Relaxed structures from a DFT study of Ru substituting for Si at the coincidence interface of Si-terminated CoSi2(111) with two sheets of graphene

They can include metastable forms and reference structures, such as a clean host or a free molecule. Learned potentials proposed many of the starting structures, and made any amorphous part.

A periodic cell (Co32RuSi63), relaxed in r2SCAN+rVV10:
96
Lattice="10.6141 0 0 0 10.6141 0 0 0 10.6141" pbc="T T T"
Co 2.653 2.646 0
Co 5.303 5.292 0.001
Co 7.95 7.961 0.001
Si 1.32 1.321 1.325
Si 3.953 1.322 1.325
Ru 6.627 1.325 1.325
Si 9.299 1.321 1.322
Si 1.319 3.979 1.325
Si 3.956 3.99 1.333
Si 6.628 3.996 1.325
Si 9.297 3.991 1.314
Si 1.321 6.625 1.322
Si 3.97 6.63 1.326
Si 6.626 6.626 1.322
Si 9.284 6.631 1.325
Si 1.32 9.28 1.324
Si 3.958 9.264 1.314
Si 6.626 9.264 1.324
Si 9.299 9.264 1.331
Co 10.598 2.644 2.647
Co 7.95 5.297 2.648
Co 5.304 7.962 2.647
Co 2.653 10.612 2.647
Co 5.295 2.652 2.655
Co 2.64 5.306 2.655
Co 0 7.95 2.654
Co 7.954 10.608 2.651
Si 1.318 1.323 3.981
Si 3.956 1.328 3.994
Si 6.625 1.322 3.999
Si 9.295 1.312 3.992
Si 1.32 3.969 3.973
Si 3.972 3.977 3.979
Si 6.619 3.992 3.994
Si 9.279 3.975 3.978
Si 1.319 6.631 3.985
Si 3.976 6.626 3.973
Si 6.626 6.631 3.982
Si 9.279 6.628 3.974
Si 1.32 9.284 3.973
Si 3.973 9.284 3.978
Si 6.635 9.264 3.994
Si 9.278 9.284 3.977
Co 7.95 2.645 5.297
Co 2.64 2.65 5.309
Co 5.297 5.308 5.309
Co 10.606 5.3 5.303
Co 2.648 7.957 5.302
Co 7.955 7.951 5.31
Co 5.302 10.613 5.298
Co 10.61 10.604 5.307
Si 1.32 1.315 6.627
Si 3.969 1.325 6.633
Si 6.629 1.32 6.629
Si 9.282 1.322 6.632
Si 1.32 3.982 6.632
Si 3.976 3.97 6.627
Si 6.626 3.981 6.632
Si 9.278 3.969 6.63
Si 1.32 6.629 6.629
Si 3.967 6.63 6.632
Si 6.627 6.626 6.631
Si 9.286 6.631 6.631
Si 1.32 9.28 6.632
Si 3.978 9.282 6.631
Si 6.625 9.281 6.632
Si 9.278 9.282 6.628
Co 5.304 2.647 7.964
Co 0 2.65 7.95
Co 2.648 5.299 7.959
Co 7.958 5.306 7.951
Co 5.296 7.949 7.953
Co 10.606 7.957 7.959
Co 2.643 10.606 7.953
Co 7.951 10.61 7.964
Si 1.32 1.323 9.281
Si 3.959 1.312 9.267
Si 6.627 1.323 9.264
Si 9.298 1.328 9.265
Si 1.319 3.971 9.286
Si 3.973 3.975 9.285
Si 6.638 3.989 9.266
Si 9.281 3.977 9.283
Si 1.321 6.631 9.279
Si 3.978 6.626 9.287
Si 6.627 6.63 9.282
Si 9.278 6.625 9.285
Si 1.323 9.281 9.286
Si 3.975 9.285 9.286
Si 6.619 9.265 9.268
Si 9.28 9.283 9.285
Co 7.958 2.652 10.606
Co 10.612 5.308 10.608
Co 2.643 7.949 10.608
Co 5.3 10.608 10.611
Co 10.603 10.612 10.613

A periodic cell (Co32RuSi63), relaxed in r2SCAN+rVV10:
96
Lattice="10.6141 0 0 0 10.6141 0 0 0 10.6141" pbc="T T T"
Co 2.675 2.645 0.01
Co 7.937 2.609 0.046
Co 0.002 5.294 0.003
Co 5.32 5.293 0.01
Co 2.672 7.964 0.004
Co 5.362 0.031 0.051
Si 1.336 1.323 1.331
Si 9.341 1.345 1.311
Si 1.329 3.982 1.329
Si 9.305 3.975 1.332
Si 1.317 6.646 1.336
Si 3.984 6.638 1.33
Si 6.643 6.63 1.33
Si 9.299 6.639 1.323
Si 6.624 9.237 1.313
Si 1.327 9.283 1.325
Si 3.992 9.273 1.333
Si 9.26 9.317 1.307
Si 3.952 1.243 1.417
Si 6.725 4.013 1.414
Si 3.911 4.053 1.407
Co 7.835 0.128 2.522
Co 5.356 2.612 2.627
Co 10.577 8.001 2.644
Co 0.024 2.658 2.659
Co 2.639 5.325 2.688
Co 7.995 5.329 2.683
Co 5.307 7.94 2.659
Co 2.639 10.585 2.684
Si 9.255 1.345 3.942
Si 6.62 9.318 3.946
Si 9.211 9.371 3.901
Si 1.329 1.334 3.989
Si 3.993 1.321 3.993
Si 6.621 1.345 4.031
Si 1.331 3.978 3.998
Si 4.013 3.954 3.972
Si 6.645 3.974 3.993
Si 9.306 3.978 3.997
Si 3.983 6.633 3.998
Si 6.634 6.639 3.989
Si 1.302 6.665 3.975
Si 9.303 6.66 3.991
Si 1.302 9.278 3.988
Si 3.987 9.274 3.997
Co 10.575 0.012 5.265
Co 2.672 2.65 5.307
Co 7.97 2.659 5.327
Co 0.004 5.317 5.306
Co 5.316 5.295 5.306
Co 2.646 7.963 5.306
Co 7.956 8.002 5.266
Co 5.308 10.609 5.326
Si 1.318 1.313 6.618
Si 3.986 1.328 6.633
Si 6.644 1.322 6.636
Si 9.298 1.334 6.635
Si 1.324 3.977 6.629
Si 3.992 3.973 6.626
Si 6.637 3.981 6.634
Si 9.312 3.977 6.632
Si 1.321 6.644 6.623
Si 3.99 6.644 6.628
Si 6.65 6.646 6.619
Si 9.284 6.664 6.607
Si 1.305 9.298 6.609
Si 3.985 9.268 6.631
Si 6.634 9.284 6.633
Si 9.301 9.277 6.604
Co 2.638 5.328 7.941
Co 8 5.322 7.943
Co 0.003 7.964 7.949
Co 2.644 10.581 7.946
Co 7.995 10.584 7.943
Co 0.004 2.65 7.976
Co 5.321 2.644 7.978
Co 5.315 7.963 7.975
Si 3.913 1.248 9.217
Si 3.912 4.055 9.216
Si 6.718 4.053 9.215
Si 6.727 1.242 9.255
Si 1.33 1.328 9.29
Si 9.306 1.319 9.294
Si 1.325 3.974 9.293
Si 9.28 3.951 9.319
Si 1.324 6.644 9.295
Si 3.99 6.64 9.293
Si 6.639 6.638 9.289
Si 9.312 6.633 9.282
Si 1.33 9.268 9.285
Si 4.018 9.302 9.322
Si 6.645 9.273 9.294
Si 9.308 9.274 9.292
Ru 5.284 2.683 10.587
Co 7.971 7.94 10.608
Co 0.026 10.61 10.612

A periodic cell (C84Co36RuSi71), relaxed in r2SCAN+rVV10 with the first 69 atoms held:
192
Lattice="5.6295 9.7506 0 -11.259 0 0 0 0 20.6422" pbc="T T T"
C -9.938 0.454 15.361
C -2.432 0.453 15.366
C -4.844 0.918 15.366
C -1.091 0.918 15.361
C -7.257 1.382 15.364
C -3.504 1.382 15.369
C -9.669 1.847 15.358
C -5.916 1.847 15.364
C -8.33 2.31 15.364
C -0.823 2.311 15.358
C -3.235 2.775 15.366
C 0.517 2.775 15.361
C -5.648 3.239 15.358
C -1.894 3.239 15.364
C -8.061 3.704 15.366
C -4.308 3.704 15.361
C -6.72 4.168 15.361
C 0.786 4.169 15.366
C -1.627 4.632 15.364
C 2.126 4.632 15.369
C -4.04 5.097 15.358
C -0.287 5.098 15.364
C -6.452 5.561 15.358
C -2.7 5.56 15.364
C -5.112 6.025 15.361
C 2.394 6.025 15.366
C -0.019 6.489 15.358
C 3.735 6.489 15.364
C -2.432 6.954 15.366
C 1.321 6.954 15.361
C -4.844 7.419 15.366
C -1.091 7.419 15.361
C -3.504 7.883 15.369
C 4.002 7.883 15.364
C -5.916 8.348 15.364
C 1.59 8.347 15.358
C -0.823 8.812 15.358
C 2.929 8.811 15.364
C -3.236 9.276 15.366
C 0.517 9.275 15.361
C -1.895 9.74 15.364
C 5.611 9.74 15.358
Si -9.134 0.296 18.769
Si -5.378 0.299 18.769
Si -1.629 0.3 18.769
Si -3.504 3.547 18.769
Si 0.252 3.55 18.769
Si -7.258 3.551 18.769
Si -5.378 6.8 18.769
Si -1.629 6.801 18.769
Si 2.125 6.797 18.769
Co -9.133 2.464 19.424
Co -5.382 2.466 19.424
Co -1.626 2.467 19.424
Co -7.255 5.717 19.424
Co -3.503 5.714 19.424
Co 0.248 5.716 19.424
Co -5.382 8.966 19.424
Co -1.626 8.968 19.424
Co 2.126 8.964 19.424
Si -7.257 1.382 20.189
Si -3.504 1.382 20.186
Si 0.249 1.382 20.189
Si -5.38 4.632 20.189
Si -1.627 4.632 20.189
Si 2.126 4.632 20.186
Si -3.504 7.883 20.186
Si 0.249 7.883 20.189
Si 4.002 7.883 20.189
Si -9.131 2.463 1.067
Si -5.383 2.463 1.066
Si -1.627 2.46 1.067
Si -7.257 5.708 1.067
Si -3.509 5.717 1.067
Si 0.252 5.718 1.067
Si -5.376 8.968 1.068
Si -1.628 8.968 1.067
Si 2.119 8.968 1.068
Co -1.628 4.631 1.824
Co 4.002 7.881 1.832
Co -7.257 1.382 1.856
Co -3.508 1.384 1.854
Co 0.253 1.383 1.856
Co -5.38 4.627 1.856
Co 2.124 4.627 1.853
Co -3.5 7.883 1.853
Co 0.244 7.883 1.856
Si -9.128 0.3 2.597
Si -5.386 0.3 2.597
Si -1.628 0.294 2.573
Si -7.258 3.542 2.597
Si -3.514 3.541 2.602
Si 0.258 3.542 2.602
Si -5.383 6.8 2.574
Si -1.629 6.808 2.602
Si 2.127 6.799 2.574
Si -1.633 4.626 4.043
Si -3.529 1.377 4.149
Si 2.126 4.608 4.149
Si -3.5 7.889 4.148
Si 3.995 7.874 4.121
Si -7.264 1.375 4.153
Si 0.261 1.377 4.151
Si -5.394 4.607 4.15
Si 0.231 7.89 4.15
Co -9.13 0.296 4.917
Co -5.398 0.297 4.917
Co -1.634 0.266 4.874
Co -7.264 3.53 4.917
Co -3.494 3.55 4.923
Co 0.227 3.551 4.923
Co -5.409 6.803 4.875
Co -1.635 6.773 4.923
Co 2.139 6.804 4.874
Si -1.634 2.342 5.611
Si -7.264 5.706 5.649
Si -3.61 5.765 5.611
Si 0.341 5.765 5.61
Si 2.117 8.959 5.649
Si -9.147 2.46 5.691
Si -5.381 2.462 5.692
Si -5.385 8.959 5.65
Si -1.634 8.952 5.692
Ru -1.633 4.625 6.475
Si -9.136 0.293 7.219
Si -5.393 0.295 7.219
Si -1.634 0.302 7.196
Si -7.264 3.534 7.219
Si -5.377 6.786 7.196
Si 2.109 6.786 7.195
Si -3.593 3.493 7.283
Si 0.325 3.494 7.283
Si -1.635 6.888 7.282
Co -1.634 2.449 7.924
Co -7.264 5.721 7.925
Co -3.518 5.711 7.925
Co 0.249 5.713 7.927
Co -5.4 8.95 7.927
Co 2.13 8.951 7.925
Co -9.126 2.448 8.018
Co -5.402 2.449 8.019
Co -1.634 8.975 8.02
Si -3.497 1.316 8.591
Si 0.227 1.316 8.594
Si -5.431 4.665 8.594
Si 2.162 4.666 8.592
Si -3.569 7.891 8.593
Si 0.301 7.891 8.595
Si 3.993 7.873 8.569
Si -7.265 1.374 8.683
C -6.286 0.43 12.001
C -2.534 0.431 11.99
C -8.7 0.895 11.999
C -4.946 0.895 11.998
C -7.359 1.359 11.998
C 0.147 1.359 11.991
C -9.771 1.824 11.996
C -2.266 1.824 11.982
C -4.679 2.288 11.993
C -0.926 2.288 11.978
C -7.09 2.753 12.001
C -3.339 2.752 11.979
C -5.751 3.216 11.999
C 1.756 3.216 11.991
C -8.163 3.681 11.997
C -0.657 3.681 11.964
C -3.07 4.145 11.967
C 0.683 4.145 11.976
C -5.483 4.61 11.994
C -1.73 4.609 11.958
C -7.895 5.075 11.997
C -4.142 5.074 11.98
C -6.555 5.539 11.999
C 0.951 5.538 11.979
C -1.461 6.003 11.965
C 2.292 6.003 11.988
C -3.874 6.467 11.982
C -0.121 6.466 11.977
C -6.286 6.93 11.991
C -2.534 6.931 11.978
C -4.947 7.395 11.991
C 2.559 7.396 11.989
C 0.147 7.86 11.992
C 3.9 7.86 11.986
C -2.265 8.325 11.992
C 1.488 8.324 11.996
C -4.679 8.789 11.996
C -0.926 8.789 11.999
C -3.339 9.253 11.997
C 4.169 9.253 11.99
C 1.756 9.717 11.996
C 5.508 9.716 11.997

A periodic cell (C84Co36RuSi71), relaxed in r2SCAN+rVV10 with the first 69 atoms held:
192
Lattice="5.6295 9.7506 0 -11.259 0 0 0 0 20.6422" pbc="T T T"
C -9.938 0.454 15.361
C -2.432 0.453 15.366
C -4.844 0.918 15.366
C -1.091 0.918 15.361
C -7.257 1.382 15.364
C -3.504 1.382 15.369
C -9.669 1.847 15.358
C -5.916 1.847 15.364
C -8.33 2.31 15.364
C -0.823 2.311 15.358
C -3.235 2.775 15.366
C 0.517 2.775 15.361
C -5.648 3.239 15.358
C -1.894 3.239 15.364
C -8.061 3.704 15.366
C -4.308 3.704 15.361
C -6.72 4.168 15.361
C 0.786 4.169 15.366
C -1.627 4.632 15.364
C 2.126 4.632 15.369
C -4.04 5.097 15.358
C -0.287 5.098 15.364
C -6.452 5.561 15.358
C -2.7 5.56 15.364
C -5.112 6.025 15.361
C 2.394 6.025 15.366
C -0.019 6.489 15.358
C 3.735 6.489 15.364
C -2.432 6.954 15.366
C 1.321 6.954 15.361
C -4.844 7.419 15.366
C -1.091 7.419 15.361
C -3.504 7.883 15.369
C 4.002 7.883 15.364
C -5.916 8.348 15.364
C 1.59 8.347 15.358
C -0.823 8.812 15.358
C 2.929 8.811 15.364
C -3.236 9.276 15.366
C 0.517 9.275 15.361
C -1.895 9.74 15.364
C 5.611 9.74 15.358
Si -9.134 0.296 18.769
Si -5.378 0.299 18.769
Si -1.629 0.3 18.769
Si -3.504 3.547 18.769
Si 0.252 3.55 18.769
Si -7.258 3.551 18.769
Si -5.378 6.8 18.769
Si -1.629 6.801 18.769
Si 2.125 6.797 18.769
Co -9.133 2.464 19.424
Co -5.382 2.466 19.424
Co -1.626 2.467 19.424
Co -7.255 5.717 19.424
Co -3.503 5.714 19.424
Co 0.248 5.716 19.424
Co -5.382 8.966 19.424
Co -1.626 8.968 19.424
Co 2.126 8.964 19.424
Si -7.257 1.382 20.189
Si -3.504 1.382 20.186
Si 0.249 1.382 20.189
Si -5.38 4.632 20.189
Si -1.627 4.632 20.189
Si 2.126 4.632 20.186
Si -3.504 7.883 20.186
Si 0.249 7.883 20.189
Si 4.002 7.883 20.189
Si -9.136 2.463 1.066
Si -5.381 2.459 1.067
Si -1.626 2.464 1.067
Si -7.262 5.717 1.067
Si -3.501 5.717 1.067
Si 0.248 5.708 1.067
Si -5.382 8.968 1.067
Si -1.634 8.968 1.068
Si 2.13 8.967 1.068
Co -5.381 4.631 1.824
Co 0.248 7.88 1.833
Co -7.261 1.383 1.856
Co -3.5 1.383 1.854
Co 0.249 1.382 1.856
Co -1.629 4.627 1.856
Co 2.126 4.626 1.854
Co -3.51 7.883 1.854
Co 4.006 7.883 1.855
Si -9.14 0.3 2.597
Si -5.381 0.294 2.574
Si -1.623 0.3 2.598
Si -7.268 3.541 2.603
Si -3.496 3.541 2.602
Si 0.248 3.542 2.597
Si -5.382 6.808 2.602
Si -1.626 6.8 2.574
Si 2.122 6.799 2.575
Si -5.386 4.626 4.043
Si 2.112 4.606 4.149
Si -3.523 7.889 4.15
Si 0.241 7.874 4.122
Si -7.283 1.377 4.151
Si -3.493 1.376 4.15
Si 0.241 1.374 4.153
Si -1.629 4.608 4.15
Si 4.005 7.888 4.15
Co -9.151 0.297 4.917
Co -5.388 0.266 4.875
Co -1.625 0.295 4.917
Co -3.527 3.55 4.924
Co 0.241 3.53 4.917
Co -7.248 3.55 4.924
Co -5.389 6.773 4.924
Co -1.615 6.803 4.875
Co 2.097 6.802 4.875
Si -5.388 2.342 5.612
Si -7.364 5.765 5.612
Si -3.413 5.765 5.611
Si -9.135 2.462 5.692
Si -1.642 2.46 5.692
Si 0.241 5.706 5.65
Si -5.388 8.951 5.693
Si -1.636 8.959 5.651
Si 2.119 8.958 5.651
Ru -5.387 4.624 6.475
Si -9.146 0.294 7.219
Si -5.389 0.303 7.197
Si -1.631 0.291 7.219
Si 0.24 3.535 7.219
Si -1.646 6.784 7.197
Si 2.129 6.785 7.197
Si -7.347 3.493 7.285
Si -3.429 3.493 7.285
Si -5.39 6.887 7.284
Co -5.389 2.45 7.926
Co -7.271 5.711 7.927
Co -3.506 5.711 7.928
Co 0.241 5.72 7.926
Co 2.105 8.95 7.928
Co -1.624 8.95 7.927
Co -9.157 2.448 8.018
Co -1.621 2.446 8.018
Co -5.388 8.975 8.02
Si -7.252 1.316 8.6
Si -3.528 1.315 8.593
Si -1.593 4.665 8.601
Si 2.074 4.665 8.593
Si -3.454 7.89 8.594
Si 0.239 7.873 8.563
Si 3.936 7.89 8.602
Si 0.241 1.374 8.677
C -5.41 4.609 11.944
C -6.214 0.43 11.984
C -2.461 0.431 11.995
C -8.628 0.895 11.994
C -4.874 0.894 11.98
C -7.287 1.359 11.978
C 0.219 1.359 12.009
C -9.699 1.823 12.004
C -2.193 1.824 11.994
C -4.606 2.287 11.964
C -0.854 2.288 12.004
C -7.019 2.753 11.966
C -3.266 2.752 11.973
C -5.679 3.216 11.952
C 1.828 3.216 11.994
C -8.091 3.68 11.974
C -0.585 3.68 11.994
C -2.998 4.145 11.965
C 0.755 4.144 11.995
C -1.657 4.609 11.978
C -7.823 5.074 11.964
C -4.07 5.073 11.951
C -6.483 5.538 11.951
C 1.023 5.538 11.992
C -1.389 6.003 11.984
C 2.363 6.002 11.98
C -3.802 6.467 11.964
C -0.049 6.466 11.996
C -6.214 6.931 11.965
C -2.461 6.931 11.98
C -4.874 7.395 11.973
C 2.631 7.395 11.984
C 0.219 7.859 11.997
C 3.972 7.86 11.978
C -2.193 8.325 11.992
C 1.56 8.324 11.996
C -4.607 8.788 11.994
C -0.854 8.788 11.996
C -3.266 9.253 11.995
C 4.241 9.253 11.994
C 1.828 9.716 11.992
C 5.58 9.716 12.004

A periodic cell (C84Co36RuSi71), relaxed in r2SCAN+rVV10 with the first 69 atoms held:
192
Lattice="5.6295 9.7506 0 -11.259 0 0 0 0 20.6422" pbc="T T T"
C -9.938 0.454 15.361
C -2.432 0.453 15.366
C -4.844 0.918 15.366
C -1.091 0.918 15.361
C -7.257 1.382 15.364
C -3.504 1.382 15.369
C -9.669 1.847 15.358
C -5.916 1.847 15.364
C -8.33 2.31 15.364
C -0.823 2.311 15.358
C -3.235 2.775 15.366
C 0.517 2.775 15.361
C -5.648 3.239 15.358
C -1.894 3.239 15.364
C -8.061 3.704 15.366
C -4.308 3.704 15.361
C -6.72 4.168 15.361
C 0.786 4.169 15.366
C -1.627 4.632 15.364
C 2.126 4.632 15.369
C -4.04 5.097 15.358
C -0.287 5.098 15.364
C -6.452 5.561 15.358
C -2.7 5.56 15.364
C -5.112 6.025 15.361
C 2.394 6.025 15.366
C -0.019 6.489 15.358
C 3.735 6.489 15.364
C -2.432 6.954 15.366
C 1.321 6.954 15.361
C -4.844 7.419 15.366
C -1.091 7.419 15.361
C -3.504 7.883 15.369
C 4.002 7.883 15.364
C -5.916 8.348 15.364
C 1.59 8.347 15.358
C -0.823 8.812 15.358
C 2.929 8.811 15.364
C -3.236 9.276 15.366
C 0.517 9.275 15.361
C -1.895 9.74 15.364
C 5.611 9.74 15.358
Si -9.134 0.296 18.769
Si -5.378 0.299 18.769
Si -1.629 0.3 18.769
Si -3.504 3.547 18.769
Si 0.252 3.55 18.769
Si -7.258 3.551 18.769
Si -5.378 6.8 18.769
Si -1.629 6.801 18.769
Si 2.125 6.797 18.769
Co -9.133 2.464 19.424
Co -5.382 2.466 19.424
Co -1.626 2.467 19.424
Co -7.255 5.717 19.424
Co -3.503 5.714 19.424
Co 0.248 5.716 19.424
Co -5.382 8.966 19.424
Co -1.626 8.968 19.424
Co 2.126 8.964 19.424
Si -7.257 1.382 20.189
Si -3.504 1.382 20.186
Si 0.249 1.382 20.189
Si -5.38 4.632 20.189
Si -1.627 4.632 20.189
Si 2.126 4.632 20.186
Si -3.504 7.883 20.186
Si 0.249 7.883 20.189
Si 4.002 7.883 20.189
Si -9.134 2.467 1.067
Si -5.387 2.467 1.068
Si -1.622 2.468 1.068
Si -7.259 5.714 1.066
Si -3.504 5.709 1.067
Si 0.25 5.714 1.067
Si -5.386 8.967 1.067
Si -1.624 8.968 1.067
Si 2.125 8.957 1.068
Co -3.505 1.38 1.831
Co -3.505 7.881 1.823
Co -7.262 1.383 1.857
Co 0.253 1.383 1.856
Co -5.385 4.633 1.856
Co -1.623 4.634 1.857
Co 2.126 4.632 1.855
Co 0.247 7.877 1.856
Co 4.002 7.877 1.857
Si -9.135 0.307 2.603
Si -5.379 0.299 2.575
Si -1.631 0.3 2.575
Si -3.504 3.544 2.575
Si -7.263 3.55 2.598
Si 0.254 3.55 2.598
Si -5.391 6.792 2.603
Si -1.62 6.792 2.603
Si 2.124 6.792 2.598
Si -3.51 7.876 4.043
Si -3.511 1.374 4.121
Si -7.276 1.389 4.152
Si 0.253 1.388 4.151
Si -5.406 4.627 4.151
Si -1.616 4.627 4.152
Si 2.118 4.624 4.153
Si 0.248 7.858 4.151
Si 3.989 7.856 4.151
Co -9.141 0.273 4.925
Co -5.368 0.303 4.875
Co -1.656 0.302 4.876
Co -7.275 3.547 4.918
Co -3.511 3.516 4.876
Co 0.252 3.546 4.918
Co -5.371 6.8 4.925
Co -1.651 6.8 4.925
Co 2.118 6.78 4.918
Si -3.511 5.592 5.613
Si -5.487 9.015 5.614
Si -1.536 9.015 5.613
Si -9.141 2.451 5.694
Si -5.389 2.459 5.652
Si -1.633 2.458 5.652
Si -7.258 5.712 5.693
Si 0.235 5.711 5.693
Si 2.117 8.956 5.651
Ru -3.51 7.875 6.475
Si -5.4 0.285 7.198
Si -1.624 0.283 7.198
Si -7.269 3.543 7.221
Si 0.245 3.543 7.221
Si -3.511 3.553 7.198
Si 2.119 6.785 7.221
Si -9.141 0.386 7.286
Si -5.47 6.745 7.286
Si -1.553 6.742 7.286
Co -1.647 2.449 7.929
Co -5.376 2.45 7.928
Co -3.512 5.7 7.928
Co -5.394 8.961 7.929
Co -1.628 8.961 7.93
Co 2.118 8.97 7.927
Co -9.142 2.474 8.021
Co -7.279 5.698 8.019
Co 0.256 5.698 8.02
Si -7.206 1.39 8.603
Si -3.513 1.373 8.564
Si 0.183 1.39 8.598
Si -5.375 4.566 8.596
Si -1.65 4.565 8.602
Si 0.285 7.916 8.597
Si 3.951 7.914 8.602
Si 2.118 4.624 8.675
C -3.774 6.465 11.949
C -2.434 6.93 11.95
C -4.847 7.394 11.949
C -2.166 8.323 11.949
C -4.579 8.787 11.949
C -3.239 9.252 11.949
C -6.187 0.429 11.98
C -2.434 0.43 11.991
C -8.601 0.894 11.973
C -4.847 0.894 11.991
C -7.259 1.359 11.979
C 0.247 1.359 11.988
C -9.672 1.823 11.992
C -2.166 1.823 11.994
C -4.579 2.287 11.994
C -0.826 2.287 11.998
C -6.991 2.752 11.995
C -3.239 2.751 11.991
C -5.651 3.215 11.998
C 1.856 3.215 12.004
C -8.063 3.68 12.003
C -0.557 3.679 11.996
C -2.971 4.144 11.98
C 0.783 4.144 12.003
C -5.383 4.608 11.988
C -1.63 4.608 11.98
C -7.796 5.073 12.004
C -4.042 5.072 11.972
C -6.456 5.537 11.992
C 1.05 5.537 12.004
C -1.361 6.002 11.973
C 2.39 6.001 12.003
C -0.022 6.465 11.992
C -6.187 6.929 11.973
C 2.658 7.394 11.995
C 0.247 7.858 11.988
C 3.999 7.858 11.979
C 1.587 8.323 11.997
C -0.826 8.788 11.972
C 4.268 9.252 11.98
C 1.855 9.715 11.994
C 5.607 9.716 11.972

A periodic cell (C84Co36RuSi71), relaxed in r2SCAN+rVV10 with the first 69 atoms held:
192
Lattice="5.6295 9.7506 0 -11.259 0 0 0 0 20.6422" pbc="T T T"
C -9.938 0.454 15.361
C -2.432 0.453 15.366
C -4.844 0.918 15.366
C -1.091 0.918 15.361
C -7.257 1.382 15.364
C -3.504 1.382 15.369
C -9.669 1.847 15.358
C -5.916 1.847 15.364
C -8.33 2.31 15.364
C -0.823 2.311 15.358
C -3.235 2.775 15.366
C 0.517 2.775 15.361
C -5.648 3.239 15.358
C -1.894 3.239 15.364
C -8.061 3.704 15.366
C -4.308 3.704 15.361
C -6.72 4.168 15.361
C 0.786 4.169 15.366
C -1.627 4.632 15.364
C 2.126 4.632 15.369
C -4.04 5.097 15.358
C -0.287 5.098 15.364
C -6.452 5.561 15.358
C -2.7 5.56 15.364
C -5.112 6.025 15.361
C 2.394 6.025 15.366
C -0.019 6.489 15.358
C 3.735 6.489 15.364
C -2.432 6.954 15.366
C 1.321 6.954 15.361
C -4.844 7.419 15.366
C -1.091 7.419 15.361
C -3.504 7.883 15.369
C 4.002 7.883 15.364
C -5.916 8.348 15.364
C 1.59 8.347 15.358
C -0.823 8.812 15.358
C 2.929 8.811 15.364
C -3.236 9.276 15.366
C 0.517 9.275 15.361
C -1.895 9.74 15.364
C 5.611 9.74 15.358
Si -9.134 0.296 18.769
Si -5.378 0.299 18.769
Si -1.629 0.3 18.769
Si -3.504 3.547 18.769
Si 0.252 3.55 18.769
Si -7.258 3.551 18.769
Si -5.378 6.8 18.769
Si -1.629 6.801 18.769
Si 2.125 6.797 18.769
Co -9.133 2.464 19.424
Co -5.382 2.466 19.424
Co -1.626 2.467 19.424
Co -7.255 5.717 19.424
Co -3.503 5.714 19.424
Co 0.248 5.716 19.424
Co -5.382 8.966 19.424
Co -1.626 8.968 19.424
Co 2.126 8.964 19.424
Si -7.257 1.382 20.189
Si -3.504 1.382 20.186
Si 0.249 1.382 20.189
Si -5.38 4.632 20.189
Si -1.627 4.632 20.189
Si 2.126 4.632 20.186
Si -3.504 7.883 20.186
Si 0.249 7.883 20.189
Si 4.002 7.883 20.189
Si -9.141 2.463 1.065
Si -5.373 2.463 1.065
Si -1.627 2.465 1.064
Si -7.258 5.714 1.063
Si -3.5 5.709 1.064
Si 0.244 5.709 1.065
Si -5.383 8.971 1.065
Si -1.626 8.966 1.069
Si 2.128 8.971 1.065
Co -7.257 1.388 1.847
Co -5.381 4.631 1.844
Co 2.125 4.631 1.843
Co -3.508 7.878 1.845
Co 0.254 7.878 1.847
Co 4.003 7.879 1.844
Co -3.497 1.385 1.857
Co 0.243 1.384 1.859
Co -1.628 4.625 1.859
Si -9.128 0.294 2.577
Si -5.385 0.295 2.577
Si -1.628 0.28 2.599
Si -7.258 3.55 2.581
Si -3.519 3.554 2.599
Si 0.261 3.555 2.598
Si -5.381 6.796 2.582
Si -1.627 6.804 2.578
Si 2.127 6.798 2.581
Si -7.264 1.368 4.149
Si -3.522 1.366 4.14
Si 0.252 1.366 4.141
Si -1.635 4.635 4.142
Si 2.102 4.613 4.15
Si -3.509 7.874 4.147
Si 0.238 7.874 4.149
Si 3.995 7.893 4.15
Si -5.37 4.613 4.15
Co -9.145 0.291 4.883
Co -5.383 0.292 4.883
Co -1.635 0.299 4.92
Co -7.264 3.539 4.879
Co -3.502 3.534 4.919
Co 0.232 3.533 4.917
Co -5.388 6.79 4.879
Co -1.635 6.784 4.883
Co 2.119 6.789 4.879
Si -7.264 5.706 5.646
Si -9.124 2.459 5.659
Si -5.404 2.46 5.659
Ru -1.635 2.455 5.721
Si -3.523 5.719 5.66
Si 0.254 5.718 5.66
Si -5.382 8.94 5.66
Si 2.113 8.94 5.66
Si -1.634 8.956 5.661
Si -9.146 0.289 7.183
Si -5.384 0.291 7.182
Si -1.636 0.274 7.24
Si -7.265 3.533 7.186
Si -3.522 3.545 7.239
Si 0.253 3.544 7.238
Si -5.386 6.789 7.186
Si -1.635 6.781 7.183
Si 2.115 6.79 7.186
Co -9.144 2.45 7.945
Co -5.386 2.451 7.945
Co -7.265 5.703 7.925
Co -3.509 5.703 7.946
Co 0.237 5.702 7.946
Co -5.388 8.957 7.946
Co -1.635 8.953 7.949
Co 2.115 8.957 7.946
Co -1.635 2.454 8.021
Si -7.265 1.372 8.605
Si -3.525 1.363 8.647
Si 0.254 1.361 8.648
Si -5.401 4.628 8.595
Si 2.13 4.627 8.593
Si -3.514 7.871 8.596
Si 0.242 7.869 8.598
Si 3.993 7.857 8.601
Si -1.636 4.636 8.655
C -6.194 0.441 12.005
C -2.441 0.442 12.012
C -8.608 0.906 12.006
C -4.854 0.906 12.009
C -7.267 1.37 12
C 0.239 1.37 12.019
C -9.679 1.835 12.015
C -2.173 1.835 12.018
C -4.586 2.299 12.012
C -0.833 2.299 12.021
C -6.998 2.764 12.004
C -3.246 2.763 12.014
C -5.658 3.227 12.01
C 1.848 3.227 12.01
C -8.071 3.692 12.005
C -0.564 3.691 12.013
C -2.978 4.156 12.01
C 0.775 4.156 12.01
C -5.39 4.621 12.01
C -1.637 4.62 12.006
C -7.803 5.086 12.005
C -4.049 5.085 12.011
C -6.463 5.549 12.007
C 1.043 5.549 12.008
C -1.368 6.014 12.008
C 2.384 6.013 12.004
C -3.781 6.477 12.008
C -0.029 6.477 12.011
C -6.194 6.941 12.002
C -2.441 6.942 12.007
C -4.854 7.406 12.005
C 2.651 7.407 12.003
C 0.239 7.871 12.011
C 3.992 7.871 11.999
C -2.173 8.336 12.008
C 1.58 8.335 12.01
C -4.587 8.799 12.009
C -0.833 8.8 12.011
C -3.246 9.264 12.007
C 4.261 9.264 12.008
C 1.848 9.728 12.011
C 5.601 9.727 12.015
